Calculated properties

At the HSE06 hybrid DFT level, BaLu2O4 in Fd-3m shows a calculated energy gap of 4.44 eV.
According to revPBE0, Ga2BiSbO8 in Cmmm has a calculated energy gap of 2.37 eV.
At the HISS+SOC level, InAl4N2P3 in R3m shows a calculated energy gap of 1.12 eV.
According to HSE06 hybrid DFT, ordered SnSe1.25Te0.75 in P3m1 has a calculated energy gap of 0.00 eV.
At the N12-SX level, ordered BaHf0.5Zr0.5SiO5 in P-1 shows a calculated energy gap of 6.13 eV.
According to AM05, SrRhGa in P4/nmm has a calculated energy gap of 0.00 eV.
According to DFT-LDA, Si4C3Ge in P-43m has a calculated energy gap of 0.00 eV.
At the HSE06 hybrid DFT level, BaSr3Ag4Sb4 in C2/m shows a calculated energy gap of 0.49 eV.
At the DFT-LDA level, ordered GaP0.25As0.25Sb0.5 in Pmm2 (remark: doubtful: the gap is so narrow that the bands may be crossed or inverted) shows a calculated energy gap of 0.04 eV.
According to r2SCAN+rVV10, BaMnRhP2 in I-4m2 has a calculated energy gap of 0.00 eV.
At the HSE06 hybrid DFT level, Pb2AlTaO6 in R-3 shows a calculated energy gap of 3.75 eV.
According to HSE06 hybrid DFT, Mn2GaSi in P4/mmm has a calculated energy gap of 0.00 eV.